tetragonal Li2CaZrAs4 (space group P4mm), V_Zr^× defect, 32-atom cell, μi = μi(pure element) by r²SCAN → defect formation energy 5.29 eV
TaPtS2Se2 (space group Cm), sheet, 2 layers by rVV10 → cleavage energy 0.50 J/m²
Ga7AlP4As4 (space group P3m1), Ge substituting for As (site 4 of 4), 1 in 12 by HSE (remark: doubtful: it includes the strain energy of another functional's geometry) → substitution energy 1.67 eV
tetragonal MgZr2In (space group P4/mmm), Ga_In defect, 1 in every 8 substituted by r²SCAN → lattice constant a 4.414 Å, lattice constant c 4.435 Å, mean distance from the doped site to its 12 nearest neighbours 3.080 Å, change in volume per atom -1.060 %